DFT results

Task: estimate the HSE06 configuration-coordinate curves (equal parabolas), with PBE+U band edges corrected to HSE06 result for the barium defect in Al12Ga24N36.
Answer: h⁺ capture barrier 0.463 eV

Q: What does DFT (PBE) give for Zr5Al2C6 (P-3m1)?
A: The net spin moment is 0.0 μB/atom.

Task: estimate the r2SCAN+rVV10 result for defect chalcopyrite Ga2CdSe4(100).
Answer: ionization potential (semilocal DFT) 6.77 eV and electron affinity (semilocal DFT) 4.82 eV

Task: estimate the r2SCAN meta-GGA result for orthorhombic Pd4Nd8CaBa3O20 (Aea2, No. 41) (non-spin-polarized).
Answer: calculated density 7.25 g/cc

Q: What does r2SCAN+rVV10 give for monoclinic lead hafnium fluoride (PbHfF8) (C2/m, No. 12)?
A: The calculated density is 6.63 g/cc and the cohesive energy (E_coh) is 4.71 eV/atom.

Q: What does VASP (PBE, rigid bands) give for H|Ge1Si1|H at −0.5% strain with 6×10¹² holes per cm²?
A: The bandgap Stark shift is 64 meV.

Task: estimate the r2SCAN meta-GGA result for tetragonal rubidium copper sulfide (RbCu4S3) (P4/mmm, No. 123).
Answer: calculated density 5.04 g/cc, decomposition energy ΔE_d (compound minus competing phases) 10 meV atom⁻¹, cohesive energy (E_coh) 3.67 eV/atom and density of states at the Fermi level 0.47 per eV per atom
When it is measured, the density is 4.975 g/cm³ (tetragonal, X-ray density).

Q: What does our DFT code (PBE) give for the Ta Σ5(210) grain boundary co-doped with B and C?
A: The grain boundary energy is -0.920 J/m^2, the solute segregation energy is -1.85 eV per solute and the solute embrittlement potency (EP) is -1.28 eV per solute.

Task: estimate the G0W0 from r2SCAN result for orthorhombic Al2Ga2SeS5 (Pmc21, No. 26).
Answer: calculated G0W0 band gap 3.73 eV

Q: What does our DFT code (PBEsol) give for SiO2: α-quartz with 1 C, 1 Na and 1 O added, in charge state +1, structure edc9e0?
A: The energy relative to the starting structure is 0.73 eV.

Task: estimate the r2SCAN meta-GGA result for Li4ZnS3 (Imm2).
Answer: net spin moment 0.0 μB/atom

Task: estimate the r2SCAN meta-GGA result for monoclinic ZrAs2O7 (P21, No. 4).
Answer: E_form -2.0 eV/atom

Q: What does r2SCAN+rVV10 give for matlockite-type CaHCl?
A: The calculated density is 2.59 g/cc, the decomposition energy ΔE_d (compound minus competing phases) is -42 meV atom⁻¹ and the cohesive energy (E_coh) is 3.76 eV/atom.
In experiments on it, the density is 2.45 g/cm³ (PbClF type, 298 K).

Task: estimate the VASP (RPBE) result for Rh/Co/Ru(0001) (ε = −0.2%, T = 190 °C).
Answer: mean d-band energy -1.51 eV, minimum exchange energy with the second layer 0.21 eV, adsorption energy of CO -1.44 eV and ν(C–O) of atop CO 2033 cm⁻¹

Task: estimate the VASP (PBEsol) result for 4H-SiC with aluminum doping of 10^20.7 cm⁻³ for a growth temperature of 2200 °C and an anion share of 1.
Answer: log₁₀ of the free-hole density n_h in cm⁻³ 20.70, E_A − E_V 0.160 eV, common logarithm of the solubility per cubic centimeter 20.70 and supersaturation of the dopant -0.00406 eV

Q: What does our DFT code (PBEsol) give for Si with 2 C and 1 O added and 2 host atom(s) removed (configuration 341511)?
A: The energy relative to the starting structure is -0.06 eV.